First-principles data

La₂Zr₂O₇ pyrochlore was studied in PBEsol, where its electron effective mass equals 0.95 m0.